As vacancy in the interfacial region between Al<sub>2</sub>O<sub>3</sub> and the Ga-terminated GaAs(001) substrate, 7.6 Å into the GaAs from interface 1, the upper cation-terminated (001) face of GaAs against Al2O3, at a site bonded to 4 Ga; HSE (remark: one site in one model; one charge is only metastable; the defect moves or rebonds away from this site; not converged with the cell's size; this method missed its lab check; includes rebonding); vertical level above valence band of GaAs (charge -1 to -2): 1.72 eV; relaxation energy after the vertical transition (charge -1 to -2): 0.46 eV; vertical level above valence band of GaAs (charge -2 to -1): 0.51 eV; relaxation energy after the vertical transition (charge -2 to -1): 0.75 eV; mass-weighted displacement ΔQ between the charge states (-1/-2): 15.9 amu^½ Å